NbPd2(010) surface [Immm], 5.9 Å thin film by PBEsol → work function φ 4.37 eV